DFT-r2SCAN gives CaZn2N2 (P2/m) an average volume per atom of 13.5 Å3/atom.